Compound, Space group, System, Method, Remark, Result
OH-terminated α-cristobalite SiO2(101) with 4.9 single Si-OH groups per nm², -, "band of the Si-O stretch of OH bonded to Si (mixed with the motion of the slab's own bonds; bend of OH bonded to Si; the higher in wavenumber of 2 such; 8 modes per cell) at the reacting site before the step O-MoOCl3* + H → O-MoOCl2* + HCl (earlier: MoOCl4 binds at O-H and loses Cl as HCl), 1.6 nm² surface cell", rev-vdW-DF2, such values missed their lab check in r2SCAN+rVV10, intensity-weighted band centre (harmonic) 925 cm-1
uncovered (110) face of molybdenum, -, "band of the skeletal bend at CH bonded to two C and Co (mixed with the antisymmetric Co-C stretch of CH bonded to two C and Co; 2 modes per cell) at the reacting site after the step CoCp(CO)2 → Co(C5H5)(CO)* + CO*, 1.1 nm² surface cell", DFT-PBEsol, such values missed their lab check in r2SCAN+rVV10; the product may have lower forms, intensity-weighted band centre (harmonic) 570 cm-1
β-Si3N4(0001) functionalized with NH2 at 6.0/nm² and NH at 6.0/nm², -, "band of the rock of CH3 bonded to Si (mixed with the Si-N stretch of NH2 bonded to Si; the highest in wavenumber of 3 such; 3 modes per cell) at the reacting site after the step N-H* + SiMe3Cl → N-SiMe3* + HCl, 1.5 nm² surface cell", r2SCAN+rVV10, such values missed their lab check in r2SCAN+rVV10; the product may have lower forms, intensity-weighted band centre (harmonic) 857 cm-1; vibrational wavenumber in the harmonic approximation with hydrogen exchanged for deuterium 756 cm-1
otherwise hydrogen-covered silicon (110) face, -, "band of the bend of SiH bonded to three Si (2 modes per cell) at the reacting site after the step Ge2H6(g) → Ge2H5* + H* (at two bonded surface atoms (bare Si and bare Si)), 1.3 nm² surface cell", r2SCAN+rVV10, the product may have lower forms, intensity-weighted band centre (harmonic) 633 cm-1; vibrational wavenumber in the harmonic approximation with hydrogen exchanged for deuterium 487 cm-1
monoclinic HfO2, P21/c, "Ti–Si complex (Ti_Hf–Si_Hf), charge -1, C1 symmetry, local vibrational mode: the 2nd highest of 3, mainly a stretch of O-Si", RPBE at r2SCAN's lattice, "its lab check passed, but had no case like this", vibrational frequency in the harmonic approximation 852 cm-1
cubic BAs, F-43m, "Si on B's site next to interstitial H, charge 0, C3v symmetry, local vibrational mode: the highest of 4, mainly a stretch of Si-H", PBEsol at r2SCAN's lattice, -, vibrational wavenumber in the harmonic approximation using a cell with 64 sites and a single k point 1738 cm-1
hexagonal GaN, -, "N–B complex (N_i–B_Ga), charge +2, Cs symmetry, local vibrational mode: the 3rd highest of 11", RPBE at r2SCAN's lattice, -, vibrational frequency in the harmonic approximation 967 cm-1
"hydroxylated α-Al2O3(0001), with 15.3 bridging OH per nm²", -, "band of the bend of OH bonded to two Al (the 3rd highest in wavenumber of 3 such; one mode per cell) at the reacting site after the step O-SiMe3* + Al2Me6 → O-Al2Me5* + SiMe4 (earlier: SiMe3(NMe2) binds at O-H and loses NMe2 as HNMe2), 1.4 nm² cell", r2SCAN+rVV10, "such values missed their lab check in r2SCAN+rVV10; the product may have lower forms; less sure, as it couples to atoms that were held", vibrational frequency in the harmonic approximation 811 cm-1; vibrational wavenumber in the harmonic approximation with hydrogen exchanged for deuterium 642 cm-1
bare Ru(0001), -, "band of the Al-C stretch of CH3 bonded to Al (mixed with the rock of CH3 bonded to Al; one mode per cell) at the reacting site after the step AlMe3 → AlMe2* + Me*, 1.0 nm² cell", rev-vdW-DF2, such values missed their lab check in r2SCAN+rVV10; the product may have lower forms, vibrational frequency in the harmonic approximation 640 cm-1
amorphous InGaZnO4 slab bearing 6.9 OH per square nanometer of surface, -, "band of the skeletal bend at Al bonded to four O (the lower in wavenumber of 2 such; 4 modes per cell) at the reacting site after the step O-AlMe(OiPr)* + H2O → O-Al(OH)(OiPr)* + CH4 (earlier: AlMe2(OiPr) monomer binds at O-H and loses Me as CH4), 1.2 nm² surface cell", r2SCAN+rVV10, "such values missed their lab check in r2SCAN+rVV10; one small patch, and a learned potential made the glass; the product may have lower forms", intensity-weighted band centre (harmonic) 447 cm-1; vibrational wavenumber in the harmonic approximation with hydrogen exchanged for deuterium 415 cm-1
"hydroxylated bixbyite In2O3(111), with 3.4 bridging OH per nm²", -, "band of the Hf-O stretch of OH bonded to Hf and In (mixed with the In-O stretch of OH bonded to Hf and In; one mode per cell) at the reacting site after the step O-H* + HfCl4 → O-HfCl3* + HCl, 1.8 nm² cell", r2SCAN+rVV10, such values missed their lab check in r2SCAN+rVV10; the product may have lower forms, vibrational frequency in the harmonic approximation 426 cm-1; vibrational wavenumber in the harmonic approximation with hydrogen exchanged for deuterium 402 cm-1
4H-SiC, P63mc, "vanadium (V, which isn't a vacancy) on Si's site next to interstitial C, 4H polytype, charge 0, Cs symmetry, local vibrational mode: the highest of 3, mainly a stretch of C-C", HSE06 at r2SCAN's lattice, -, vibrational frequency in the harmonic approximation 1562 cm-1